Within DD-r²SCAN, Ca on Ga's site next to a vacancy of Ga in beta-Ga2O3 (C2/m) (on the Ga site with 4 O neighbours at a mean 1.84 Å and the Ga site with 6 O neighbours at a mean 2.00 Å, net spin 2 μB at charge 0 and 1 μB at charge -1) (remark: the same atoms are lower as another defect; the host also self-traps holes; from an extrapolated curve; such barriers missed their lab check, and real ones can be far lower) is found to have an E_b,p (classical, CC diagram, q = -1 before capture) of 0.34 eV.
Ge on Si's site next to Mg on Si's site in 4H-SiC (P63mc) (on the hexagonal site of Si and the quasi-cubic site of Si, net spin 3 μB at charge +1 and 2 μB at charge 0) was studied in DD-r²SCAN (remark: the pair isn't bound at some charges; such barriers missed their lab check, and real ones can be far lower), where its E_b,p (classical, CC diagram, q = 0 before capture) equals 0.03 eV and its Marcus barrier for hole capture in charge state 0 equals 0.02 eV.
Ga on Hf's site next to a vacancy of O in HfZrO4 (Pc) (on the O site with 2 Hf + 1 Zr neighbours at a mean 2.11 Å, net spin 1 μB at charge 0 and 0 μB at charge -1) was studied in DFT (r2SCAN) (remark: one charge is never the lowest (negative U); one vibration describes it poorly; such barriers missed their lab check, and real ones can be far lower), where its classical thermal barrier for electron capture from the 1D configuration-coordinate model, starting charge state 0 equals 0.07 eV and its non-radiative electron-capture barrier by Marcus theory, starting from charge state 0 equals 0.02 eV.
Within DD-r²SCAN, the N-vacancy pair (NO–VO) in sapphire (Al2O3) (total magnetic moment 0 μB for q = +3 and 1 μB for q = +2, metastable configuration at q = +3) (remark: a lower electronic state was found; the carrier changes its orbital on the way; one vibration describes it poorly; such barriers missed their lab check, and real ones can be far lower) is found to have an E_b,p (classical, CC diagram, q = +2 before capture) of 0.19 eV.
The O vacancy (VO) in rutile SnO2 (P4_2/mnm) (net spin moment: 1 μB for charge +1, 0 μB for charge 0) was studied in HISS (remark: such barriers missed their lab check, and real ones can be far lower), where its classical thermal barrier for electron capture from the 1D configuration-coordinate model, starting charge state +1 equals 0.00 eV, its non-radiative electron-capture barrier by Marcus theory, starting from charge state +1 equals 0.01 eV, its E_b,p (classical, CC diagram, q = 0 before capture) equals 1.08 eV and its Marcus barrier for hole capture in charge state 0 equals 1.33 eV.
Ga on Mg's site in MgO (Fm-3m) (net spin 1 μB at charge 0 and 0 μB at charge -1) was studied in hybrid DFT (HSE06) (remark: one charge is never the lowest (negative U); such barriers missed their lab check, and real ones can be far lower), where its classical thermal barrier for electron capture from the 1D configuration-coordinate model, starting charge state 0 equals 0.01 eV and its non-radiative electron-capture barrier by Marcus theory, starting from charge state 0 equals 0.01 eV.
Within DD-r²SCAN, a Cu-on-Y substitution (CuY) in bixbyite Y2O3 (Y sublattice position coordinated by 6 O atoms, mean separation 2.28 Å, total spin magnetization 1 μB (charge state -1), 0 μB (charge state -2)) (remark: it has rearranged away from the named sites; the host also self-traps holes; such barriers missed their lab check, and real ones can be far lower) is found to have an E_b,p (classical, CC diagram, q = -2 before capture) of 2.03 eV and a Marcus barrier for hole capture in charge state -2 of 1.18 eV.
A W-on-Ga substitution (WGa) in GaAs (net spin moment: 2 μB for charge +1, 1 μB for charge 0) was studied in HISS (remark: the spin is unsure; from an extrapolated curve; such barriers missed their lab check, and real ones can be far lower), where its classical thermal barrier for electron capture from the 1D configuration-coordinate model, starting charge state +1 equals 0.99 eV.
Within hybrid DFT (HSE06), the Si vacancy (VSi) in zircon-type ZrSiO4 (total magnetic moment 1 μB for q = -1 and 0 μB for q = -2, metastable configuration at q = -1) (remark: one charge is never the lowest (negative U); from an extrapolated curve; such barriers missed their lab check, and real ones can be far lower) is found to have an E_b,p (classical, CC diagram, q = -2 before capture) of 0.38 eV.
The Sn-H pair (Sn_Zn–H_i) in ZnO (total magnetic moment 0 μB for q = +3 and 1 μB for q = +2, metastable configuration at q = +3) was studied in DD-r²SCAN (remark: one charge is never the lowest (negative U); the pair isn't bound at some charges; one vibration describes it poorly; from an extrapolated curve; such barriers missed their lab check, and real ones can be far lower), where its classical thermal barrier for electron capture from the 1D configuration-coordinate model, starting charge state +3 equals 0.07 eV.
Within DD-r²SCAN, the C-La pair (CO–LaHf) in monoclinic HfO2 (P2_1/c) (3-fold Hf-coordinated O site, mean distance 2.08 Å, total magnetic moment 1 μB for q = +2 and 2 μB for q = +1, metastable configuration for q = +1) (remark: it has rearranged away from the named sites; one charge is never the lowest (negative U); from an extrapolated curve; such barriers missed their lab check, and real ones can be far lower) is found to have a classical thermal barrier for electron capture from the 1D configuration-coordinate model, starting charge state +2 of 0.31 eV.
Within HISS, the Mo-vacancy pair (MoIn–VIn) in bixbyite In2O3 (Ia-3) (In sites with 6 O ligands, mean bond length 2.19 Å, and 6 O ligands, mean bond length 2.19 Å, net spin moment 1 μB when the charge is +3 and 0 μB when it is +2) (remark: one charge is never the lowest (negative U); a lower electronic state was found; such barriers missed their lab check, and real ones can be far lower) is found to have a classical thermal barrier for electron capture from the 1D configuration-coordinate model, starting charge state +3 of 0.00 eV and a non-radiative electron-capture barrier by Marcus theory, starting from charge state +3 of 0.00 eV.
Within DFT (r2SCAN), the Al-C pair (AlSi–CSi) in β-Si3N4 (total magnetic moment 1 μB for q = 0 and 0 μB for q = -1, metastable configuration at q = 0) (remark: from an extrapolated curve; such barriers missed their lab check, and real ones can be far lower) is found to have an E_b,p (classical, CC diagram, q = -1 before capture) of 0.03 eV and a Marcus barrier for hole capture in charge state -1 of 0.04 eV.
Within hybrid DFT (HSE06), Ti on Ge's site in alpha-quartz GeO2 (P3121) (net spin 1 μB at charge +1 and 0 μB at charge 0) (remark: the same atoms are lower as another defect; from an extrapolated curve; such barriers missed their lab check, and real ones can be far lower) is found to have an E_b,p (classical, CC diagram, q = 0 before capture) of 0.17 eV and a Marcus barrier for hole capture in charge state 0 of 0.19 eV.
Within hybrid DFT (HSE06), a Cu-on-Ti substitution (CuTi) in anatase (TiO2) (net spin moment: 5 μB for charge +2, 4 μB for charge +1) (remark: the same atoms are lower as another defect; from an extrapolated curve; such barriers missed their lab check, and real ones can be far lower) is found to have a classical thermal barrier for electron capture from the 1D configuration-coordinate model, starting charge state +2 of 1.37 eV and a non-radiative electron-capture barrier by Marcus theory, starting from charge state +2 of 0.90 eV.
A C-on-O substitution (CO) in monoclinic ZrO2 (P2_1/c) (O sublattice position coordinated by 3 Zr atoms, mean separation 2.09 Å, total spin magnetization 0 μB (charge state +6), 1 μB (charge state +5)) was studied in DFT (r2SCAN) (remark: it has rearranged away from the named sites; one charge is never the lowest (negative U); an unsure charge correction; the host also self-traps holes; such barriers missed their lab check, and real ones can be far lower), where its E_b,p (classical, CC diagram, q = +5 before capture) equals 0.01 eV.
A vanadium-on-La substitution in hexagonal La2O3 (net spin moment: 1 μB for charge +1, 2 μB for charge 0) was studied in HISS (remark: such barriers missed their lab check, and real ones can be far lower), where its classical thermal barrier for electron capture from the 1D configuration-coordinate model, starting charge state +1 equals 0.23 eV and its non-radiative electron-capture barrier by Marcus theory, starting from charge state +1 equals 0.22 eV.
Within DD-r²SCAN, Ge on Si's site next to a vacancy of O in α-quartz SiO2 (P3221) (net spin 0 μB at charge +2 and 1 μB at charge +1) (remark: one charge is never the lowest (negative U); an unsure charge correction; the carrier changes its orbital on the way; one vibration describes it poorly; from an extrapolated curve; such barriers missed their lab check, and real ones can be far lower) is found to have a classical thermal barrier for electron capture from the 1D configuration-coordinate model, starting charge state +2 of 0.81 eV.
The Zn-vacancy pair (ZnAl–VN) in AlN (net spin moment: 0 μB for charge 0, 1 μB for charge -1) was studied in DD-r²SCAN (remark: from an extrapolated curve; such barriers missed their lab check, and real ones can be far lower), where its classical thermal barrier for electron capture from the 1D configuration-coordinate model, starting charge state 0 equals 0.05 eV.
Within DFT (r2SCAN), a germanium divacancy (VGe–VGe) in zinc-blende SiGe (alloy with ordered site occupancy, spin-only moment 1 μ_B at charge state -1, 0 μ_B at charge state -2) (remark: the same atoms are lower as another defect; from an extrapolated curve; such barriers missed their lab check, and real ones can be far lower) is found to have a classical thermal barrier for electron capture from the 1D configuration-coordinate model, starting charge state -1 of 0.03 eV.
Within hybrid DFT (HSE06), the As-vacancy pair (AsN–VN) in GaN (total magnetic moment 0 μB for q = +1 and 1 μB for q = 0, metastable configuration at q = +1) (remark: such barriers missed their lab check, and real ones can be far lower) is found to have a classical thermal barrier for electron capture from the 1D configuration-coordinate model, starting charge state +1 of 0.01 eV, a non-radiative electron-capture barrier by Marcus theory, starting from charge state +1 of 0.01 eV, an E_b,p (classical, CC diagram, q = 0 before capture) of 1.49 eV and a Marcus barrier for hole capture in charge state 0 of 1.18 eV.
Ga on Ge's site next to In on Ge's site in diamond-cubic Ge (Fd-3m) (net spin 0 μB at charge 0 and 1 μB at charge -1) was studied in DD-r²SCAN (remark: the pair isn't bound at some charges; from an extrapolated curve; such barriers missed their lab check, and real ones can be far lower), where its classical thermal barrier for electron capture from the 1D configuration-coordinate model, starting charge state 0 equals 0.37 eV, its non-radiative electron-capture barrier by Marcus theory, starting from charge state 0 equals 0.81 eV, its E_b,p (classical, CC diagram, q = -1 before capture) equals 0.00 eV and its Marcus barrier for hole capture in charge state -1 equals 0.00 eV.
Within DFT (r2SCAN), interstitial P (P_i) in InP (net spin moment: 1 μB for charge 0, 0 μB for charge -1) (remark: one charge would lose its carrier to a band; such barriers missed their lab check, and real ones can be far lower) is found to have a classical thermal barrier for electron capture from the 1D configuration-coordinate model, starting charge state 0 of 0.11 eV, a non-radiative electron-capture barrier by Marcus theory, starting from charge state 0 of 0.09 eV and a Marcus barrier for hole capture in charge state -1 of 0.50 eV.
S on Si's site next to interstitial O in diamond cubic Si (Fd-3m) (net spin 0 μB at charge +2 and 1 μB at charge +1) was studied in DD-r²SCAN (remark: such barriers missed their lab check, and real ones can be far lower), where its E_b,p (classical, CC diagram, q = +1 before capture) equals 0.06 eV and its Marcus barrier for hole capture in charge state +1 equals 0.04 eV.